Compound & Space group & observed & Theory & Calculated lowest direct band-gap energy E$_{dir}$ [eV] \\
\hline
In2Al2SbAs3 & Cm & - & DFT (r2SCAN) & 0.756 \\
CuAu-ordered GaP$_{0.5}$As$_{0.5}$ & P-4m2 & GaP0.5As0.5 (alloy, F-43m): smallest direct gap 2.04 eV (polycrystal, 1e+17 carriers per cm³, 300 K, electroreflectance) & r2SCANh & 2.069 \\
PbSb$_2$O$_6$ & C2/m & - & DFT (PBEsol) & 2.280 \\
chalcopyrite ZnGeAs$_2$ & - & band gap 1.15 eV (chalcopyrite, 300 K) & hybrid DFT (HSE06) & 0.979 \\